Simulation summary

Q: What does PBEsol on HSE06 geometries give for H$_\text{i}$-Ga$_\text{Al}$ in alpha-Al$_{2}$O$_{3}$ in R$\bar{3}$c, rhombohedral (charge 0, spin 1/2, about C3 symmetry, nucleus: Al with 6 O at 1.85 to 1.98 Å, 3.67 Å from the atom with the most spin, mean of 3 alike, the lower in isotropic coupling's size of 2 such) (remark: this charge is never the stable one; the isotropic part lacks core polarization)?
A: The isotropic component of the aluminum-27 hyperfine interaction is 3.69 MHz and the axial part b of the aluminum-27 hyperfine interaction (A∥ = A$_{iso}$ + 2b) is 0.61 MHz.

Q: What does r2SCAN+rVV10//rev-vdW-DF2 give for CH$_{2}$OH on Ru(10$\bar{1}$5) + 2.4 Me-amd/nm² precoverage (1.69 nm² cell, Me-amd: N,N'-dimethylacetamidinate) (remark: the same calculation in rev-vdW-DF2 missed its lab check on clean surfaces; the clean surface's cell may differ in width)?
A: The E$_{ads}$ − E$_{ads}$(clean surface), positive if weaker is 0.52 eV.

Q: What does r2SCAN with HSE06 band edges give for Sb$_\text{Si}$ in zircon (O$_{4}$SiZr) (with the pure elements as reservoirs) (remark: not converged with the cell's size; not checked against measurements)?
A: The formation energy with the Fermi level at midgap is 7.44 eV and the stable charge state q at midgap E$_{F}$ is 1 e.

Task: estimate the PBEsol ΔSCF on HSE06 geometries result for an O atom (bonded to 1 Ga at 1.80 Å, 1 In at 2.07 Å and 1 Zn at 2.16 Å; 4.2 Å from the defect's centre; 5.0 Å into the amorphous InGaZnO4 from the interface) at C on O's site with added H (charge +7; 2.8 Å into the amorphous InGaZnO4 from the interface) in a stack of a-Al$_{2}$O$_{3}$-coated a-InGaZnO$_{4}$ (remark: atoms' shifts narrowly missed their lab check; one small model of the interface; includes a wider rearrangement of the stack; an unsure alignment; atoms move off their sites).
Answer: change in the same atom's O 1s binding energy on introducing the defect 0.93 eV, ΔE$_{B}$^initial(O 1s) vs. the same atom without the defect 0.99 eV and ΔE$_{B}$^final(O 1s), screening term only, vs. the same atom without the defect -0.06 eV